Calculated properties

Calculations on a vacuum-separated HfO2 (100) slab containing 8 cation planes and constructed from the tetragonal structure (space group P42/nmc) (H2O adsorbed on both surfaces at 4 per 37 Å² each, indexed to lattice parameters 3.6, 3.6 and 5.2 Å) with LDA on r2SCAN+rVV10 geometries (remark: the same calculation in r2SCAN+rVV10 missed its lab check; it may have no barrier to the lower form; rough, as the bare film leaves this phase; only metastable) yield an adsorption energy per H2O relative to the bare film (negative if favorable) of -1.399 eV. Calculations on an unsupported (101) nanosheet comprising 8 cationic layers of orthorhombic Pca21-ZrO2 (c-axis polarization, 2 H2O added to each side of the slab, in-plane cell area 37 Å²) with r2SCAN+rVV10 (remark: this method missed its lab check; includes the effect of the field from its faces' net charge; it may have no barrier to the lower form; only metastable) yield an adsorption energy per H2O relative to the bare film (negative if favorable) of -1.806 eV.